First-principles data

According to r²SCAN, titanium on the Al sublattice at the Σ3 (112)[1$\bar{1}$0] symmetric tilt grain boundary in RuAl with the CsCl structure (2.29 at/nm² of solute) has a shortest Ti-Ru contact of 2.56 Å, a shortest Ti-Al contact of 3.00 Å, a QTAIM (Bader) atomic charge of the Ti solute of 1.47 e and a segregation-induced normal expansion of the grain boundary, relative to the undecorated boundary of 0.03 Å.